Simulation summary

r2SCAN meta-GGA predicts that Pt₃Co₃Mo₂ in Pmmm has a density of states at the Fermi level of 0.986 states/eV per atom, a spin polarisation near the Fermi level of 42.80 % and a largest spin moment on one atom of 1.485 μB.
PET-OMat-S (machine-learned potential) gives GaInPSb in P3m1 (+1.2% (0001) biaxial strain) (remark: without LO-TO splitting) a top optical phonon of 305 cm⁻¹.
PBE0@PBE predicts that Si₃Ge₃N₈ in Pm (+2.4% (001) biaxial strain) has a computed band gap of 4.89 eV.
DFT (PBE) gives ZnCoFeV in P-43m an energy of formation of -0.14 eV per atom.